Calculated properties

* a-InGaZnO4, O atom (bonded to 3 In and 1 Ga; 3.34 Å from the defect) at an O vacancy (charge +2; the missing O was bonded to 1 In, 2 Ga and 1 Zn; nearest metals Ga at 2.3 Å, In at 2.4 Å, Ga at 2.5 Å, Ga at 2.8 Å and Zn at 2.9 Å): r2SCAN meta-GGA (remark: such values missed their lab check; a learned potential made the glass) nuclear quadrupole coupling constant C_Q of ¹⁷O 2.37 MHz, electric field gradient asymmetry parameter 0.83